Simulation summary

| crystal | space group | system | theory | remark | result |
|---|---|---|---|---|---|
| Mn₂Ge₂Se₃Te | Pm, monoclinic | ε_[100] = -0.8%, uniaxial | rev-vdW-DF2 | - | lattice parameter a 3.956 Å; b-axis lattice constant 3.961 Å; c-axis lattice parameter 11.28 Å; D_calc 5.822 g/cm3; mean nearest-neighbor separation 2.682 Å; minimum first-shell distance around Se 2.627 Å |
| trigonal Mg₃Bi₂ | - | - | DFT-PBEsol | without LO-TO splitting | highest-frequency Γ mode without LO–TO splitting 231 cm^-1 |